Computed values

When ScHf2P (space group Cmcm, no. 63) is calculated with r2SCAN meta-GGA, the elastic constant (C11) is 190 GPa, the elastic constant (C12) is 64.1 GPa, the elastic constant (C13) is 99.9 GPa, the elastic constant (C22) is 201 GPa, the elastic constant (C23) is 73.4 GPa and the elastic constant (C33) is 192 GPa. When YMgAu4 (space group C2/m) is calculated with r2SCAN meta-GGA, the elastic constant (C11) is 181 GPa, the elastic constant (C12) is 94.1 GPa, the elastic constant (C13) is 85.6 GPa, the elastic constant (C22) is 121 GPa, the elastic constant (C23) is 82.2 GPa and the elastic constant (C33) is 125 GPa. We ran r2SCAN meta-GGA on Sc2NiRh (space group Fm-3m) and found that its elastic constant (C11) is 169 GPa, its elastic constant (C12) is 114 GPa and its elastic constant (C44) is 55.0 GPa. When C4H8ErNO8 (space group P2_1, no. 4) is calculated with r²SCAN+rVV10, the elastic constant (C44) is 20.6 GPa, the elastic constant (C55) is 23.9 GPa, the elastic constant (C66) is 18.1 GPa, the elastic constant (C15) is 16.9 GPa, the elastic constant (C25) is 8.9 GPa and the elastic constant (C35) is 11.7 GPa. When RhSi4 (space group P3_121, no. 152) is calculated with r2SCAN meta-GGA, the elastic constant (C11) is 217 GPa, the elastic constant (C12) is 102 GPa, the elastic constant (C13) is 84.6 GPa, the elastic constant (C33) is 283 GPa, the elastic constant (C44) is 69.9 GPa and the elastic constant (C14) is 6.7 GPa. When MgRhPt (space group Imma) is calculated with r2SCAN meta-GGA, the elastic constant (C11) is 306 GPa, the elastic constant (C12) is 93.9 GPa, the elastic constant (C13) is 128 GPa, the elastic constant (C22) is 266 GPa, the elastic constant (C23) is 147 GPa and the elastic constant (C33) is 236 GPa. When YNiIn5 (space group P4/mmm, no. 123) is calculated with r2SCAN meta-GGA, the elastic constant (C11) is 125 GPa, the elastic constant (C12) is 38.7 GPa, the elastic constant (C13) is 49.6 GPa, the elastic constant (C33) is 117 GPa, the elastic constant (C44) is 16.7 GPa and the elastic constant (C66) is 41.0 GPa. We ran r²SCAN+rVV10 on C16H12MnN2O4 (space group P-1) and found that its elastic constant (C44) is 13.9 GPa, its elastic constant (C55) is 17.1 GPa, its elastic constant (C66) is 10.2 GPa, its elastic constant (C14) is 2.3 GPa, its elastic constant (C15) is -4.1 GPa and its elastic constant (C16) is 0.6 GPa. We ran r2SCAN meta-GGA on BaAg2AuIn (space group Imm2, no. 44) and found that its elastic constant (C44) is 21.2 GPa, its elastic constant (C55) is 21.7 GPa and its elastic constant (C66) is 10.9 GPa. When M'-YTaO4 is calculated with r2SCAN meta-GGA, the elastic constant (C11) is 320 GPa, the elastic constant (C12) is 92.5 GPa, the elastic constant (C13) is 126 GPa, the elastic constant (C22) is 193 GPa, the elastic constant (C23) is 93.5 GPa and the elastic constant (C33) is 328 GPa. We ran r2SCAN meta-GGA on NbFeB2 (space group Pnma, no. 62) and found that its elastic constant (C44) is 214 GPa, its elastic constant (C55) is 152 GPa and its elastic constant (C66) is 216 GPa. When UPdGa5 (space group P4/mmm, no. 123) is calculated with r2SCAN meta-GGA, the elastic constant (C11) is 188 GPa, the elastic constant (C12) is 35.0 GPa, the elastic constant (C13) is 62.8 GPa, the elastic constant (C33) is 193 GPa, the elastic constant (C44) is 59.4 GPa and the elastic constant (C66) is 48.7 GPa. When Bi2Ge3Te6 (space group R3m, no. 160) is calculated with r²SCAN+rVV10, the elastic constant (C11) is 76.3 GPa, the elastic constant (C12) is 19.4 GPa, the elastic constant (C13) is 20.2 GPa, the elastic constant (C33) is 36.0 GPa, the elastic constant (C44) is 25.8 GPa and the elastic constant (C14) is -13.1 GPa. We ran r2SCAN meta-GGA on Ca2Ni2Zn (space group Immm, no. 71) and found that its elastic constant (C11) is 118 GPa, its elastic constant (C12) is 64.4 GPa, its elastic constant (C13) is 34.5 GPa, its elastic constant (C22) is 104 GPa, its elastic constant (C23) is 39.5 GPa and its elastic constant (C33) is 93.5 GPa. When PrPtAl (space group Pnma) is calculated with r2SCAN meta-GGA, the elastic constant (C11) is 152 GPa, the elastic constant (C12) is 77.2 GPa, the elastic constant (C13) is 91.4 GPa, the elastic constant (C22) is 140 GPa, the elastic constant (C23) is 100 GPa and the elastic constant (C33) is 124 GPa. We ran r²SCAN+rVV10 on Zr2GeSiTe2 (space group P-4m2, no. 115) and found that its elastic constant (C11) is 187 GPa, its elastic constant (C12) is 41.2 GPa, its elastic constant (C13) is 32.7 GPa, its elastic constant (C33) is 35.1 GPa, its elastic constant (C44) is 38.8 GPa and its elastic constant (C66) is 86.5 GPa. When Re3As7 (space group Im-3m, no. 229) is calculated with r2SCAN meta-GGA, the elastic constant (C11) is 269 GPa, the elastic constant (C12) is 124 GPa and the elastic constant (C44) is 103 GPa. We ran r2SCAN meta-GGA on TiV2W (space group Fm-3m) and found that its elastic constant (C11) is 264 GPa, its elastic constant (C12) is 111 GPa and its elastic constant (C44) is 56.9 GPa. When Ba2ZnAl2 (space group Immm, no. 71) is calculated with r2SCAN meta-GGA (remark: elastically unstable), the elastic constant (C11) is 90.2 GPa, the elastic constant (C12) is 15.0 GPa, the elastic constant (C13) is 2.9 GPa, the elastic constant (C22) is 43.7 GPa, the elastic constant (C23) is 14.1 GPa and the elastic constant (C33) is 60.7 GPa. We ran r2SCAN meta-GGA on Mn2CoAl2B2 (space group Cmmm, no. 65) and found that its elastic constant (C44) is 146 GPa, its elastic constant (C55) is 172 GPa and its elastic constant (C66) is 163 GPa. When C8H10K4O13 (space group C2, no. 5) is calculated with r²SCAN+rVV10, the elastic constant (C11) is 61.3 GPa, the elastic constant (C12) is 18.4 GPa, the elastic constant (C13) is 17.7 GPa, the elastic constant (C22) is 48.6 GPa, the elastic constant (C23) is 22.2 GPa and the elastic constant (C33) is 39.5 GPa. When CuCrHfS4 (space group Cm, no. 8) is calculated with r2SCAN meta-GGA, the elastic constant (C46) is -0.8 GPa. When BaCuSi (space group P2_13, no. 198) is calculated with r2SCAN meta-GGA, the elastic constant (C11) is 83.9 GPa, the elastic constant (C12) is 40.4 GPa and the elastic constant (C44) is 29.0 GPa. When CuFeCr2O7 (space group P1) is calculated with r²SCAN+U, the elastic constant (C45) is -0.7 GPa, the elastic constant (C46) is 3.1 GPa and the elastic constant (C56) is -0.8 GPa.